Computed values

Within B2GP-PLYP-D3(BJ)//ωB97X-D3(BJ), the gas-phase dissociation Zr(MeCp)2Me → Zr(MeCp)2 + CH3 (remark: not checked against measurements) is found to have a 0 K bond dissociation energy of 3.00 eV.

Within PBE0-D3(BJ)//ωB97X-D3(BJ), the gas-phase dissociation SiF3(NEtMe) → SiF3 + NEtMe (remark: not checked against measurements) is found to have a 0 K bond dissociation energy of 4.30 eV.

the gas-phase dissociation SeMe(vinyl) → Se(vinyl) + CH3 was studied in ωB97M-V//ωB97X-D3(BJ) (remark: not checked against measurements), where its 0 K bond dissociation energy equals 2.57 eV.

C2F5CH2OH → CF3CF2CHOH + H (gas phase) (parent molecule: 2,2,3,3,3-pentafluoro-1-propanol) was studied in PBE0-D3(BJ)//ωB97X-D3(BJ) (remark: not checked against measurements), where its 0 K bond dissociation energy equals 3.83 eV.

the gas-phase dissociation SiH(OMe)2 → SiH(OMe) + OCH3 was studied in r²SCAN-D4//ωB97X-D3(BJ) (remark: not checked against measurements), where its 0 K bond dissociation energy equals 3.41 eV.

Within PBE0-D3(BJ)//ωB97X-D3(BJ), the gas-phase dissociation Ir(Me-amd)2 → Ir(Me-amd) + Me-amd (Me-amd: N,N'-dimethylacetamidinato) (remark: not checked against measurements) is found to have a 0 K bond dissociation energy of 5.03 eV.

the gas-phase dissociation Ga(tBu)3 → Ga(tBu)2 + tBu was studied in B2GP-PLYP-D3(BJ)//ωB97X-D3(BJ) (remark: not checked against measurements), where its 0 K bond dissociation energy equals 2.57 eV.

Within r²SCAN-D4//ωB97X-D3(BJ), the gas-phase dissociation SiMe3(NMe2) → SiMe3 + NMe2 (remark: not checked against measurements) is found to have a 0 K bond dissociation energy of 3.70 eV.

the gas-phase dissociation WCl5(OH) → WCl5 + OH was studied in B2GP-PLYP-D3(BJ)//ωB97X-D3(BJ) (remark: not checked against measurements), where its 0 K bond dissociation energy equals 3.02 eV.

Within B2GP-PLYP-D3(BJ)//ωB97X-D3(BJ), ReO2 → ReO + O (gas phase) (remark: not checked against measurements; a ground state's spin is unsure; lacks the spin-orbit correction) is found to have a 0 K bond dissociation energy of 6.99 eV.

ClF3 → ClF2 + F (gas phase) was studied in r²SCAN-D4//ωB97X-D3(BJ) (remark: not checked against measurements), where its 0 K bond dissociation energy equals 1.95 eV.

Within ωB97M-V//ωB97X-D3(BJ), HfCl2Br → HfCl2 + Br (gas phase) (remark: not checked against measurements) is found to have a 0 K bond dissociation energy of 4.27 eV.

Within ωB97M-V//ωB97X-D3(BJ), the gas-phase dissociation Ru(acac)2(CO)2 → Ru(acac)(CO)2 + acac (acac: acetylacetonato) (remark: not checked against measurements) is found to have a 0 K bond dissociation energy of 3.19 eV.

Within ωB97M-V//ωB97X-D3(BJ), the gas-phase dissociation Te(vinyl)Cl → Te(vinyl) + Cl (remark: not checked against measurements) is found to have a 0 K bond dissociation energy of 2.57 eV.

Within r²SCAN-D4//ωB97X-D3(BJ), the gas-phase dissociation FeI2(CO)2 → FeI(CO)2 + I (remark: not checked against measurements; a ground state's spin is unsure) is found to have a 0 K bond dissociation energy of 1.92 eV.

BCl3(OH2) → BCl2(OH2) + Cl (gas phase) was studied in r²SCAN-D4//ωB97X-D3(BJ) (remark: not checked against measurements), where its 0 K bond dissociation energy equals 4.79 eV.

Within PBE0-D3(BJ)//ωB97X-D3(BJ), ReOF4 → ReF4 + O (gas phase) (remark: not checked against measurements) is found to have a 0 K bond dissociation energy of 6.11 eV.

Within r²SCAN-D4//ωB97X-D3(BJ), SiCl3(OH) → SiCl2(OH) + Cl (gas phase) (remark: not checked against measurements) is found to have a 0 K bond dissociation energy of 4.66 eV.

Within B2GP-PLYP-D3(BJ)//ωB97X-D3(BJ), the loss of CO from W(CO)5(N2) to give W(CO)4(N2) in the gas phase (remark: not checked against measurements) is found to have a 0 K bond dissociation energy of 2.01 eV.

Within CCSD(T)//ωB97X-D3(BJ), SbF5 → SbF4 + F (gas phase) (remark: not checked against measurements) is found to have a 0 K bond dissociation energy of 4.53 eV.

Within r²SCAN-D4//ωB97X-D3(BJ), SbO2(OH) → SbO(OH) + O (gas phase) (remark: not checked against measurements) is found to have a 0 K bond dissociation energy of 2.35 eV.

ClF2 → ClF + F (gas phase) was studied in B2GP-PLYP-D3(BJ)//ωB97X-D3(BJ) (remark: not checked against measurements), where its 0 K bond dissociation energy equals 0.69 eV.

Within PBE0-D3(BJ)//ωB97X-D3(BJ), the loss of C6H6 from W(C6H6)2 to give W(C6H6) in the gas phase (remark: not checked against measurements; a ground state's spin is unsure) is found to have a 0 K bond dissociation energy of 4.09 eV.

IrBr(CO)3 → Ir(CO)3 + Br (gas phase) was studied in CCSD(T)//ωB97X-D3(BJ) (remark: not checked against measurements), where its 0 K bond dissociation energy equals 3.54 eV.

Within B2GP-PLYP-D3(BJ)//ωB97X-D3(BJ), the gas-phase dissociation Ge(tBu)Cl3 → Ge(tBu)Cl2 + Cl (remark: not checked against measurements) is found to have a 0 K bond dissociation energy of 3.99 eV.

the gas-phase dissociation Mo(CO)3(CNMe) → Mo(CO)2(CNMe) + CO (CNMe: methyl isocyanide) was studied in ωB97M-V//ωB97X-D3(BJ) (remark: not checked against measurements), where its 0 K bond dissociation energy equals 1.72 eV.

Within PBE0-D3(BJ)//ωB97X-D3(BJ), the gas-phase dissociation AsH2(OtBu) → AsH(OtBu) + H (remark: not checked against measurements) is found to have a 0 K bond dissociation energy of 2.79 eV.

Within B2GP-PLYP-D3(BJ)//ωB97X-D3(BJ), the loss of OH from CF3COOH to give CF3CO in the gas phase (parent molecule: trifluoroacetic acid) (remark: not checked against measurements) is found to have a 0 K bond dissociation energy of 4.58 eV.

the gas-phase dissociation ZrCpF → ZrF + Cp was studied in B2GP-PLYP-D3(BJ)//ωB97X-D3(BJ) (remark: not checked against measurements; a ground state's spin is unsure; spin-contaminated), where its 0 K bond dissociation energy equals 4.83 eV.

Within PBE0-D3(BJ)//ωB97X-D3(BJ), the gas-phase dissociation AsH(tBu) → AsH + tBu (remark: not checked against measurements) is found to have a 0 K bond dissociation energy of 2.14 eV.

Within PBE0-D3(BJ)//ωB97X-D3(BJ), the gas-phase dissociation SnMe3(SiCl3) → SnMe2(SiCl3) + CH3 (remark: not checked against measurements) is found to have a 0 K bond dissociation energy of 2.83 eV.

Within r²SCAN-D4//ωB97X-D3(BJ), the gas-phase dissociation Ru(cod)(CO)3 → Ru(cod)(CO)2 + CO (cod: 1,5-cyclooctadiene) (remark: not checked against measurements) is found to have a 0 K bond dissociation energy of 1.53 eV.